Calculated properties

DFT-HSE06 gives ordered Mg0.5Cd0.25Hg0.25S0.5Se0.5 in Pmm2, orthorhombic a maximum zone-centre phonon frequency ω_max of the modelled cell of 331.2 cm-1 and an excess enthalpy over a mechanical mixture of Pmm2 Cd3HgS2Se2 and Pmm2 Mg3HgS2Se2 of 0.496 meV per atom.